Relaxed structures from a DFT study of these cases:
- O on N's site with added H near the interface of Si3N4 on the polar faces of GaN
- O on N's site near the interface of Si3N4 on the polar faces of GaN

They can include metastable forms and reference structures, such as a clean host or a free molecule. Learned potentials proposed many of the starting structures, and made any amorphous part.

A periodic cell (Ga75H21N145OSi50, net moment 1 μB), relaxed in r2SCAN:
292
Lattice="11.4786 0 0 -0.4415 11.4701 0 -0.2932 -0.2245 23.9293" pbc="T T T"
H 7.238 10.301 0.019
N 10.161 1.229 0.436
N 0.033 6.628 0.54
N 9.182 4.402 0.681
N 1.685 0.43 0.836
N 6.991 1.964 0.79
N 3.837 2.712 0.836
N 0.761 3.564 0.833
N 6.131 4.979 0.761
N 2.167 8.855 0.825
N 10.538 9.633 0.778
N 4.301 11.09 0.779
N 3.058 5.774 0.859
N 8.303 7.354 0.925
N 5.263 8.077 0.887
N 7.415 10.403 1.007
Ga 8.737 2.495 1.245
Ga 10.135 7.837 1.343
Ga 9.231 10.972 1.309
Ga 6.527 0.274 1.443
Ga 0.402 1.676 1.354
Ga 5.691 3.169 1.404
Ga 10.949 4.872 1.414
Ga 4.752 6.26 1.409
Ga 1.785 7.028 1.358
Ga 0.84 10.181 1.379
Ga 3.371 0.9 1.451
Ga 2.582 4.084 1.461
Ga 7.845 5.557 1.454
Ga 3.916 9.337 1.486
Ga 6.996 8.614 1.552
N 0.355 1.738 3.332
N 8.795 2.501 3.264
N 10.967 4.828 3.336
N 1.694 7.088 3.346
N 10.105 7.843 3.312
N 9.22 10.936 3.292
N 6.532 0.196 3.397
N 3.472 0.946 3.402
N 5.652 3.257 3.364
N 2.569 4 3.403
N 7.873 5.546 3.376
N 4.814 6.315 3.38
N 3.908 9.363 3.406
N 0.813 10.121 3.357
N 6.999 8.611 3.458
Ga 1.681 0.449 3.983
Ga 10.091 1.235 3.985
Ga 7.012 1.994 3.955
Ga 3.9 2.732 4.024
Ga 0.803 3.504 3.993
Ga 9.21 4.262 3.975
Ga 6.099 5.026 4.014
Ga 3.025 5.803 3.977
Ga -0.048 6.595 4.001
Ga 8.344 7.331 4.002
Ga 2.122 8.861 4.014
Ga 10.53 9.648 3.965
Ga 7.455 10.428 4
Ga 5.226 8.082 4.051
Ga 4.343 11.156 4.051
N 7.006 1.985 5.928
N 9.215 4.269 5.929
N 3.023 5.802 5.945
N 10.528 9.638 5.945
N 1.687 0.453 5.959
N 10.094 1.218 5.953
N 3.901 2.74 5.976
N 0.81 3.505 5.952
N 6.113 5.029 5.959
N -0.061 6.575 5.964
N 8.337 7.339 5.959
N 5.226 8.094 5.988
N 2.131 8.874 5.966
N 7.454 10.413 5.955
N 4.343 11.158 5.996
Ga 10.1 7.862 6.517
Ga 6.559 0.209 6.597
Ga 3.446 0.963 6.618
Ga 0.379 1.727 6.622
Ga 8.762 2.486 6.582
Ga 5.672 3.239 6.589
Ga 2.577 4.02 6.598
Ga 10.978 4.776 6.582
Ga 7.882 5.54 6.554
Ga 4.785 6.298 6.595
Ga 1.721 7.086 6.584
Ga 6.998 8.63 6.567
Ga 3.895 9.373 6.609
Ga 0.813 10.149 6.618
Ga 9.213 10.911 6.607
N 8.758 2.496 8.537
N 5.667 3.237 8.543
N 10.988 4.791 8.538
N 7.885 5.563 8.495
N 4.791 6.292 8.545
N 1.715 7.096 8.53
O 10.102 7.877 8.528
N 7.004 8.633 8.515
N 6.55 0.193 8.561
N 3.448 0.968 8.576
N 0.388 1.725 8.599
N 2.576 4.021 8.559
N 3.891 9.359 8.551
N 0.815 10.142 8.594
N 9.217 10.899 8.572
Ga 9.204 4.293 9.133
Ga 8.271 7.334 9.132
Ga 5.228 8.086 9.142
Ga 10.085 1.234 9.202
Ga 6.992 1.978 9.191
Ga 3.899 2.751 9.219
Ga 0.838 3.506 9.247
Ga 6.122 5.012 9.159
Ga 3.021 5.798 9.2
Ga -0.006 6.553 9.151
Ga 2.139 8.864 9.234
Ga 7.444 10.403 9.2
Ga 4.321 11.144 9.18
Ga 1.716 0.451 9.291
Ga 10.568 9.757 9.341
N -0.062 6.641 11.05
N 8.357 7.381 11.026
N 10.065 1.244 11.142
N 9.2 4.342 11.055
N 6.145 4.989 11.108
N 3.006 5.806 11.145
N 5.253 8.05 11.077
N 4.279 11.097 11.116
N 6.995 1.964 11.16
N 3.899 2.762 11.175
N 0.83 3.531 11.242
N 2.152 8.837 11.188
N 7.435 10.399 11.165
N 1.725 0.433 11.276
N 10.562 9.752 11.337
Ga 6.477 0.159 11.721
Ga 8.774 2.565 11.704
Ga 10.961 4.865 11.659
Ga 7.873 5.622 11.721
Ga 4.8 6.255 11.707
Ga 10.098 7.908 11.736
Ga 7.002 8.595 11.709
Ga 5.671 3.222 11.781
Ga 1.681 7.057 11.822
Ga 3.94 9.286 11.758
Ga 3.498 0.971 11.869
Ga 0.352 1.713 11.861
Ga 2.606 4.055 11.928
Ga 9.125 11.01 11.903
Ga 0.944 10.112 12.037
H 0.208 1.538 13.399
H 3.801 1.135 13.455
N 6.102 -0.011 13.551
N 8.944 2.951 13.556
N 10.796 5.201 13.588
N 8.085 5.777 13.633
N 5.014 6.1 13.602
N 10 7.818 13.629
N 6.987 8.276 13.592
N 1.404 7.127 13.742
N 4.065 8.677 13.749
N 2.951 4.275 13.802
N 5.578 3.136 13.865
N 9.021 -0.001 13.955
H -0.012 4.535 14.007
N 1.582 9.813 13.974
H 6.55 3.38 14.093
Si 9.152 4.572 14.086
H 4.269 9.614 14.132
Si 8.404 7.419 14.153
Si 5.499 7.605 14.198
Si -0.215 6.836 14.27
Si 4.558 4.646 14.357
H 0.445 2.658 14.453
Si 2.39 8.331 14.49
H 9.32 10.97 14.501
Si 5.579 1.322 14.57
Si 6.954 11.178 14.63
Si 8.826 1.717 14.723
N 0.55 3.398 15.154
N 7.242 1.376 15.282
Si 2.175 3.9 15.269
Si 0.898 10.593 15.261
N 1.518 0.802 15.507
N 10.671 10.637 15.682
N 3.368 2.73 15.848
N 9.205 4.327 15.752
N 4.649 0.445 15.906
N 10.094 1.834 15.916
N 5.697 7.641 15.909
N 8.473 7.859 15.858
N 6.586 10.167 15.93
N -0.385 6.786 16.017
N 4.711 4.825 16.088
Si 10.615 3.456 16.177
N 2.807 8.033 16.176
Si -0.106 0.8 16.284
Si 3.017 1.169 16.282
H 9.046 5.116 16.366
N 1.954 5.25 16.399
Si 7.04 8.583 16.445
Si 9.807 7.581 16.902
Si 4.379 7.919 16.906
N 1.292 10.024 16.903
Si 5.268 10.857 16.922
Si 4.539 3.333 16.981
H 6.419 2.049 17.062
Si 3.45 5.386 17.204
Si 0.503 5.747 17.156
Si -0.362 10.193 17.304
N 4.25 9.567 17.536
N 11.075 4.205 17.616
Si 2.513 9.159 17.608
N 5.694 2.35 17.719
H 6.813 6.037 17.838
N 2.59 1.345 17.929
N 10.305 8.91 17.945
N -0.145 0.311 18.006
N 9.399 6.429 18.09
N 4.068 6.688 18.104
N 6.855 0.112 18.174
N 3.497 3.993 18.198
N 7.089 8.759 18.156
H 2.045 0.604 18.343
N 0.607 6.741 18.591
H 8.743 2.133 18.65
Si 7.928 5.984 18.796
Si 2.671 2.724 18.936
Si 7.373 10.353 18.883
N 9.643 2.198 19.121
Si 10.063 3.879 19.055
Si 5.915 1.266 19.152
N 8.356 4.418 19.337
N 2.11 8.841 19.34
Si 10.362 0.678 19.421
Si 10.568 6.505 19.375
N 8.98 10.665 19.506
Si 10.111 9.289 19.649
Si 6.504 8.117 19.723
Si 4.279 6.268 19.828
Si 1.608 7.26 19.945
N 4.977 -0.074 19.952
N 1.297 3.02 19.964
N 3.812 2.293 20.121
N 10.929 4.971 20.078
N 5.43 4.893 20.167
N 7.5 6.852 20.249
N 2.568 5.851 20.274
N 9.9 7.763 20.321
N 4.896 7.915 20.276
N 6.641 9.747 20.32
N 6.401 2.465 20.369
Si 7.116 4.029 20.437
N 2.143 0.311 20.508
Si 1.126 4.646 20.614
N -0.027 9.881 20.602
Si 1.719 10.056 20.587
Si 3.776 0.733 20.796
Si 4.896 3.359 20.756
Si 4.781 9.729 20.806
N 10.989 0.929 21.134
Si 1.13 1.591 21.054
H -0.386 10.697 21.117
Si 8.695 7.365 21.473
H 0.167 8.226 21.523
N 0.707 7.361 21.563
N 3.138 9.869 21.679
Si 7.261 10.089 21.919
N 8.363 0.28 22.144
N 7.364 4.295 22.173
N 0.775 4.824 22.322
N 8.206 8.741 22.322
N 4.516 3.631 22.413
N 9.547 6.021 22.363
N 5.53 10.141 22.406
H 7.563 0.82 22.495
N 4.078 0.934 22.472
Si 9.804 1.253 22.497
N 1.675 2.295 22.536
N 10.121 3.029 22.516
H 5.496 6.115 22.561
Si -0.161 6.232 22.649
Si 8.97 4.39 22.835
Si 5.787 4.718 22.941
Si 3.428 2.4 23.045
Si 0.38 3.346 23.041
Si 4.051 10.822 22.96
H 1.931 8.63 23.732
H 10.174 9.391 23.686
H 7.956 7.283 23.843
H 5.008 7.907 23.796

A periodic cell (Ga75H21N145OSi50, charge +1), relaxed in r2SCAN:
292
Lattice="11.4786 0 0 -0.4415 11.4701 0 -0.2932 -0.2245 23.9293" pbc="T T T"
H 7.244 10.299 0.025
N 10.159 1.231 0.446
N 0.031 6.628 0.549
N 9.183 4.403 0.689
N 1.684 0.432 0.848
N 6.992 1.966 0.802
N 3.837 2.714 0.839
N 0.761 3.565 0.838
N 6.13 4.981 0.765
N 2.165 8.856 0.832
N 10.537 9.634 0.787
N 4.301 11.091 0.782
N 3.055 5.776 0.872
N 8.303 7.355 0.932
N 5.264 8.079 0.894
N 7.416 10.403 1.015
Ga 8.738 2.498 1.243
Ga 10.134 7.837 1.345
Ga 9.23 10.974 1.311
Ga 6.526 0.273 1.441
Ga 3.373 0.902 1.45
Ga 0.4 1.679 1.354
Ga 5.689 3.172 1.402
Ga 10.95 4.874 1.415
Ga 4.753 6.262 1.407
Ga 1.782 7.029 1.36
Ga 0.839 10.182 1.381
Ga 2.581 4.083 1.46
Ga 7.844 5.558 1.456
Ga 3.916 9.339 1.487
Ga 6.997 8.615 1.556
N 0.353 1.74 3.338
N 8.795 2.502 3.269
N 10.966 4.831 3.342
N 10.103 7.845 3.32
N 9.219 10.936 3.3
N 6.531 0.195 3.399
N 3.472 0.947 3.405
N 5.651 3.259 3.367
N 2.568 4 3.407
N 7.873 5.548 3.382
N 4.814 6.317 3.383
N 1.691 7.089 3.355
N 3.907 9.364 3.41
N 0.811 10.122 3.364
N 7 8.611 3.467
Ga 7.01 1.995 3.949
Ga 1.681 0.451 3.979
Ga 10.089 1.237 3.986
Ga 3.899 2.733 4.021
Ga 0.803 3.506 3.991
Ga 9.209 4.263 3.973
Ga 6.097 5.026 4.012
Ga 3.025 5.804 3.972
Ga -0.05 6.597 4.004
Ga 8.344 7.331 4.004
Ga 5.224 8.082 4.05
Ga 2.122 8.862 4.014
Ga 10.529 9.649 3.964
Ga 7.453 10.429 3.999
Ga 4.342 11.158 4.049
N 7.005 1.986 5.927
N 9.213 4.27 5.931
N 3.02 5.803 5.944
N 1.684 0.453 5.961
N 10.092 1.218 5.957
N 3.899 2.741 5.976
N 0.807 3.507 5.952
N 6.112 5.031 5.959
N -0.067 6.579 5.976
N 8.339 7.341 5.969
N 5.224 8.095 5.989
N 2.129 8.875 5.969
N 10.526 9.641 5.951
N 7.453 10.415 5.957
N 4.341 11.159 5.996
Ga 10.099 7.868 6.514
Ga 6.556 0.21 6.593
Ga 3.445 0.965 6.614
Ga 0.378 1.728 6.618
Ga 8.758 2.486 6.578
Ga 5.67 3.24 6.584
Ga 2.576 4.021 6.594
Ga 10.975 4.775 6.58
Ga 7.878 5.539 6.551
Ga 4.782 6.298 6.591
Ga 1.722 7.087 6.581
Ga 6.994 8.632 6.564
Ga 3.894 9.373 6.605
Ga 0.813 10.15 6.613
Ga 9.209 10.912 6.604
N 8.756 2.493 8.534
N 5.666 3.236 8.538
N 10.983 4.793 8.535
N 7.886 5.564 8.492
N 4.789 6.291 8.541
N 1.712 7.097 8.528
O 10.106 7.894 8.541
N 7.005 8.631 8.512
N 3.892 9.358 8.547
N 6.548 0.193 8.557
N 3.443 0.964 8.572
N 0.384 1.724 8.595
N 2.573 4.02 8.555
N 0.809 10.134 8.592
N 9.214 10.892 8.572
Ga 9.201 4.29 9.132
Ga 8.262 7.331 9.133
Ga 5.226 8.084 9.139
Ga 10.082 1.234 9.199
Ga 6.988 1.978 9.189
Ga 3.896 2.75 9.216
Ga 0.837 3.505 9.245
Ga 6.119 5.011 9.157
Ga 3.02 5.796 9.198
Ga -0.002 6.547 9.152
Ga 2.143 8.861 9.231
Ga 7.436 10.404 9.198
Ga 4.318 11.143 9.178
Ga 1.713 0.449 9.285
Ga 10.567 9.772 9.34
N 9.198 4.342 11.049
N -0.067 6.644 11.043
N 8.357 7.383 11.02
N 10.061 1.241 11.135
N 6.143 4.988 11.104
N 3.002 5.804 11.14
N 5.249 8.048 11.071
N 4.276 11.095 11.111
N 6.992 1.963 11.154
N 3.895 2.759 11.168
N 0.826 3.53 11.236
N 2.149 8.834 11.18
N 7.428 10.397 11.159
N 1.713 0.426 11.259
N 10.552 9.745 11.32
Ga 6.471 0.161 11.721
Ga 8.771 2.565 11.701
Ga 10.958 4.865 11.66
Ga 7.871 5.62 11.72
Ga 4.797 6.253 11.708
Ga 10.093 7.901 11.741
Ga 6.997 8.592 11.707
Ga 5.666 3.217 11.781
Ga 1.68 7.054 11.821
Ga 3.938 9.286 11.758
Ga 3.486 0.966 11.868
Ga 0.35 1.711 11.856
Ga 2.605 4.052 11.929
Ga 9.113 11.012 11.896
Ga 0.946 10.108 12.029
H 3.723 1.107 13.441
H 0.211 1.51 13.389
N 8.951 2.951 13.548
N 6.105 0.001 13.55
N 10.798 5.203 13.582
N 8.088 5.777 13.627
N 5.016 6.1 13.598
N 9.999 7.822 13.627
N 6.987 8.277 13.586
N 1.402 7.127 13.734
N 4.062 8.681 13.739
N 2.953 4.276 13.797
N 9.034 -0.014 13.93
N 5.582 3.131 13.864
H -0.011 4.536 14.006
N 1.567 9.813 13.957
H 6.554 3.383 14.085
Si 9.154 4.572 14.083
H 4.266 9.616 14.129
Si 8.403 7.42 14.154
Si 5.498 7.607 14.196
Si -0.215 6.837 14.27
Si 4.558 4.647 14.359
H 0.451 2.655 14.455
Si 2.387 8.333 14.484
H 9.331 10.963 14.489
Si 5.611 1.329 14.59
Si 6.964 11.169 14.62
Si 8.843 1.715 14.713
N 0.552 3.402 15.145
N 7.267 1.369 15.281
Si 2.177 3.903 15.268
Si 0.895 10.596 15.254
N 1.522 0.803 15.503
N 9.207 4.326 15.747
N 10.67 10.641 15.676
N 3.371 2.735 15.844
N 4.661 0.456 15.903
N 10.103 1.834 15.906
N 5.696 7.645 15.904
N 8.471 7.856 15.855
N 6.592 10.167 15.925
N -0.386 6.786 16.014
N 4.712 4.829 16.087
Si 10.618 3.458 16.175
N 2.807 8.037 16.166
Si -0.1 0.8 16.286
Si 3.022 1.173 16.279
H 9.04 5.11 16.365
N 1.955 5.253 16.394
Si 7.041 8.583 16.447
Si 9.806 7.58 16.902
Si 4.377 7.922 16.902
N 1.289 10.02 16.891
Si 5.274 10.859 16.922
Si 4.54 3.337 16.983
H 6.432 2.062 17.073
Si 3.449 5.389 17.203
Si 0.504 5.748 17.156
Si -0.364 10.191 17.299
N 4.249 9.572 17.527
N 11.077 4.205 17.614
Si 2.512 9.163 17.605
N 5.697 2.356 17.722
H 6.812 6.038 17.839
N 2.594 1.347 17.926
N 10.303 8.91 17.941
N -0.142 0.31 18.004
N 9.398 6.427 18.088
N 4.065 6.693 18.101
N 6.855 0.114 18.174
N 3.496 3.996 18.196
N 7.087 8.761 18.156
H 2.053 0.604 18.341
N 0.607 6.743 18.589
H 8.74 2.133 18.663
Si 7.928 5.983 18.798
Si 2.672 2.725 18.937
Si 7.374 10.354 18.884
N 9.647 2.199 19.119
Si 10.064 3.879 19.055
Si 5.914 1.268 19.155
N 8.357 4.418 19.338
N 2.109 8.845 19.337
Si 10.364 0.678 19.42
Si 10.568 6.505 19.375
N 8.981 10.665 19.505
Si 10.112 9.29 19.648
Si 6.504 8.118 19.723
Si 4.279 6.27 19.828
Si 1.607 7.263 19.944
N 4.979 -0.074 19.954
N 1.299 3.021 19.966
N 3.816 2.293 20.12
N 10.931 4.971 20.078
N 5.43 4.895 20.169
N 2.567 5.854 20.273
N 7.5 6.853 20.251
N 9.9 7.764 20.32
N 4.896 7.917 20.274
N 6.643 9.747 20.321
N 6.403 2.466 20.373
Si 7.117 4.03 20.438
N 2.143 0.314 20.508
Si 1.128 4.648 20.614
N -0.027 9.883 20.601
Si 1.719 10.059 20.586
Si 3.777 0.734 20.797
Si 4.897 3.361 20.757
Si 4.782 9.729 20.807
N 10.989 0.931 21.137
Si 1.131 1.592 21.055
H -0.387 10.695 21.118
Si 8.695 7.367 21.474
H 0.165 8.229 21.525
N 0.706 7.364 21.566
N 3.138 9.87 21.68
Si 7.262 10.088 21.92
N 8.364 0.28 22.148
N 7.364 4.298 22.178
N 0.776 4.825 22.326
N 8.207 8.74 22.329
N 4.516 3.633 22.416
N 9.548 6.023 22.368
N 5.531 10.14 22.41
H 7.56 0.824 22.485
N 4.078 0.935 22.475
Si 9.803 1.255 22.495
N 1.674 2.295 22.541
N 10.12 3.03 22.523
H 5.495 6.12 22.566
Si -0.162 6.234 22.648
Si 8.969 4.393 22.837
Si 5.786 4.721 22.94
Si 3.428 2.402 23.045
Si 0.38 3.348 23.043
Si 4.051 10.822 22.958
H 1.929 8.63 23.739
H 10.17 9.391 23.695
H 5.012 7.912 23.803
H 7.958 7.287 23.85

A periodic cell (Ga75H21N145OSi50, charge +1), relaxed in HSE06:
292
Lattice="11.4786 0 0 -0.4415 11.4701 0 -0.2932 -0.2245 23.9293" pbc="T T T"
H 7.248 10.298 0.027
N 10.161 1.232 0.448
N 0.029 6.63 0.544
N 9.184 4.405 0.686
N 6.995 1.966 0.824
N 3.839 2.715 0.837
N 0.762 3.566 0.836
N 6.131 4.982 0.762
N 2.165 8.858 0.841
N 10.537 9.635 0.797
N 4.304 11.089 0.777
N 1.685 0.433 0.87
N 3.055 5.777 0.895
N 8.307 7.358 0.936
N 5.266 8.08 0.903
N 7.418 10.402 1.015
Ga 8.741 2.499 1.246
Ga 9.23 10.974 1.316
Ga 6.528 0.27 1.445
Ga 3.378 0.903 1.45
Ga 0.402 1.683 1.357
Ga 5.69 3.175 1.404
Ga 10.952 4.875 1.411
Ga 4.755 6.262 1.413
Ga 1.779 7.03 1.364
Ga 10.136 7.838 1.351
Ga 0.84 10.182 1.393
Ga 2.582 4.08 1.463
Ga 7.845 5.56 1.453
Ga 3.917 9.34 1.491
Ga 6.999 8.615 1.562
N 0.353 1.742 3.342
N 8.798 2.503 3.273
N 10.967 4.832 3.34
N 10.105 7.845 3.327
N 9.219 10.937 3.305
N 6.533 0.193 3.404
N 3.476 0.947 3.406
N 5.652 3.261 3.37
N 2.569 3.998 3.41
N 7.875 5.548 3.382
N 4.817 6.317 3.389
N 1.69 7.09 3.36
N 3.908 9.364 3.414
N 0.812 10.121 3.374
N 7.002 8.612 3.472
Ga 7.011 1.995 3.947
Ga 1.683 0.453 3.978
Ga 10.091 1.237 3.989
Ga 3.901 2.732 4.023
Ga 0.803 3.507 3.993
Ga 9.21 4.264 3.974
Ga 6.1 5.027 4.015
Ga 3.026 5.803 3.97
Ga -0.049 6.595 4.007
Ga 8.345 7.33 4.007
Ga 2.123 8.862 4.019
Ga 10.529 9.65 3.97
Ga 7.454 10.429 4.004
Ga 5.226 8.083 4.054
Ga 4.344 11.158 4.053
N 7.006 1.985 5.928
N 9.214 4.271 5.933
N 3.021 5.803 5.945
N 1.686 0.453 5.962
N 10.092 1.218 5.961
N 3.9 2.741 5.978
N 0.808 3.508 5.955
N 6.114 5.031 5.962
N -0.067 6.579 5.979
N 8.341 7.341 5.973
N 5.226 8.094 5.993
N 2.13 8.874 5.973
N 10.526 9.64 5.956
N 7.454 10.414 5.962
N 4.343 11.158 6
Ga 10.1 7.867 6.516
Ga 6.557 0.21 6.595
Ga 3.446 0.964 6.616
Ga 0.38 1.728 6.618
Ga 8.759 2.487 6.578
Ga 5.671 3.239 6.585
Ga 2.577 4.021 6.594
Ga 10.976 4.774 6.582
Ga 7.88 5.539 6.554
Ga 4.783 6.297 6.592
Ga 1.723 7.085 6.583
Ga 6.995 8.631 6.567
Ga 3.896 9.373 6.608
Ga 0.814 10.151 6.614
Ga 9.21 10.912 6.608
N 8.757 2.493 8.535
N 5.667 3.235 8.54
N 10.984 4.793 8.538
N 7.887 5.563 8.496
N 4.79 6.289 8.543
N 1.711 7.095 8.53
O 10.106 7.892 8.545
N 7.006 8.63 8.517
N 6.55 0.192 8.56
N 3.446 0.963 8.574
N 0.385 1.724 8.595
N 2.575 4.02 8.556
N 3.892 9.357 8.55
N 0.808 10.132 8.593
N 9.214 10.891 8.576
Ga 9.202 4.289 9.133
Ga 8.262 7.33 9.135
Ga 5.227 8.082 9.142
Ga 10.082 1.234 9.198
Ga 6.989 1.978 9.19
Ga 3.897 2.749 9.216
Ga 0.839 3.505 9.243
Ga 6.12 5.009 9.159
Ga 3.021 5.795 9.2
Ga -0.002 6.546 9.155
Ga 2.143 8.86 9.231
Ga 7.436 10.403 9.202
Ga 4.321 11.142 9.18
Ga 1.714 0.447 9.283
Ga 10.568 9.772 9.343
N -0.068 6.642 11.046
N 8.356 7.381 11.022
N 10.061 1.24 11.134
N 9.2 4.34 11.051
N 6.144 4.984 11.106
N 3.003 5.805 11.142
N 5.25 8.044 11.075
N 4.28 11.09 11.113
N 6.992 1.963 11.155
N 3.896 2.757 11.168
N 0.828 3.531 11.233
N 2.148 8.832 11.18
N 7.428 10.395 11.165
N 1.714 0.423 11.255
N 10.551 9.743 11.322
Ga 6.471 0.162 11.725
Ga 8.771 2.563 11.702
Ga 10.959 4.863 11.661
Ga 7.872 5.617 11.722
Ga 4.798 6.249 11.712
Ga 10.092 7.898 11.745
Ga 6.997 8.588 11.711
Ga 0.353 1.711 11.847
Ga 5.665 3.215 11.782
Ga 1.679 7.054 11.823
Ga 3.937 9.28 11.757
Ga 3.488 0.962 11.864
Ga 2.607 4.052 11.928
Ga 9.113 11.013 11.895
Ga 0.946 10.107 12.027
H 3.713 1.101 13.442
H 0.213 1.512 13.388
N 8.952 2.95 13.548
N 6.111 0.018 13.556
N 10.802 5.198 13.584
N 8.092 5.771 13.627
N 5.02 6.09 13.602
N 9.994 7.813 13.629
N 6.984 8.266 13.59
N 1.395 7.133 13.736
N 4.059 8.673 13.739
N 2.951 4.279 13.8
N 9.033 -0.005 13.937
N 5.579 3.126 13.873
H -0.011 4.534 14.012
N 1.565 9.813 13.959
H 6.547 3.381 14.093
Si 9.161 4.57 14.081
H 4.266 9.603 14.131
Si 8.4 7.411 14.157
Si 5.495 7.598 14.197
Si -0.219 6.834 14.271
Si 4.553 4.641 14.365
H 0.462 2.652 14.469
Si 2.384 8.335 14.485
H 9.329 10.974 14.496
Si 5.62 1.34 14.6
Si 6.965 11.181 14.627
Si 8.849 1.72 14.718
N 0.558 3.403 15.153
N 7.273 1.375 15.291
Si 2.18 3.912 15.275
Si 0.9 10.598 15.258
N 1.528 0.803 15.51
N 9.213 4.322 15.743
N 10.677 10.648 15.676
N 3.373 2.742 15.845
N 4.666 0.469 15.905
N 10.114 1.837 15.906
N 5.695 7.646 15.904
N 8.468 7.852 15.857
N 6.592 10.172 15.926
N -0.392 6.783 16.014
N 4.703 4.831 16.092
Si 10.623 3.46 16.175
N 2.807 8.04 16.167
Si -0.091 0.803 16.287
Si 3.027 1.181 16.281
H 9.043 5.103 16.362
N 1.95 5.256 16.403
Si 7.038 8.586 16.442
Si 9.805 7.579 16.902
Si 4.378 7.927 16.902
N 1.289 10.021 16.891
Si 5.276 10.865 16.922
Si 4.534 3.34 16.988
H 6.42 2.055 17.076
Si 3.443 5.393 17.208
Si 0.493 5.749 17.158
Si -0.363 10.194 17.298
N 4.246 9.576 17.518
N 11.072 4.213 17.615
Si 2.513 9.162 17.6
N 5.687 2.353 17.722
H 6.813 6.048 17.846
N 2.592 1.357 17.924
N 10.302 8.911 17.936
N -0.14 0.31 18.003
N 9.402 6.427 18.091
N 4.063 6.699 18.101
N 6.844 0.118 18.175
N 3.498 4.003 18.205
N 7.084 8.767 18.153
H 2.052 0.614 18.338
N 0.604 6.748 18.587
H 8.738 2.143 18.695
Si 7.932 5.989 18.801
Si 2.679 2.727 18.942
Si 7.369 10.36 18.88
N 9.658 2.207 19.119
Si 10.066 3.889 19.054
Si 5.9 1.275 19.156
N 8.361 4.425 19.344
N 2.112 8.845 19.331
Si 10.369 0.682 19.42
Si 10.57 6.512 19.378
N 8.98 10.672 19.496
Si 10.109 9.296 19.637
Si 6.504 8.122 19.719
Si 4.279 6.276 19.825
Si 1.605 7.264 19.936
N 4.982 -0.073 19.955
N 1.309 3.029 19.972
N 3.827 2.285 20.116
N 10.937 4.977 20.078
N 5.429 4.901 20.18
N 2.566 5.86 20.27
N 7.5 6.857 20.25
N 9.896 7.773 20.318
N 4.897 7.923 20.269
N 6.644 9.75 20.317
N 6.403 2.477 20.367
Si 7.114 4.044 20.439
N 2.143 0.318 20.503
Si 1.132 4.657 20.614
N -0.023 9.888 20.584
Si 1.721 10.062 20.573
Si 3.777 0.726 20.801
Si 4.901 3.36 20.758
Si 4.786 9.736 20.801
N 10.994 0.933 21.138
Si 1.135 1.599 21.053
H -0.381 10.699 21.101
N 0.696 7.36 21.548
Si 8.692 7.371 21.47
H 0.15 8.22 21.497
N 3.143 9.885 21.667
Si 7.265 10.088 21.916
N 8.374 0.274 22.153
N 7.365 4.3 22.177
N 0.776 4.828 22.324
N 8.201 8.737 22.328
N 4.518 3.629 22.415
N 9.546 6.024 22.364
N 5.534 10.143 22.402
H 7.568 0.822 22.47
N 4.075 0.934 22.476
Si 9.81 1.254 22.5
N 1.676 2.298 22.541
N 10.122 3.029 22.528
H 5.49 6.117 22.567
Si -0.167 6.232 22.639
Si 8.971 4.394 22.837
Si 5.787 4.719 22.937
Si 3.428 2.402 23.043
Si 0.38 3.349 23.041
Si 4.055 10.824 22.953
H 10.174 9.392 23.708
H 5.015 7.91 23.814
H 1.926 8.636 23.75
H 7.965 7.295 23.856
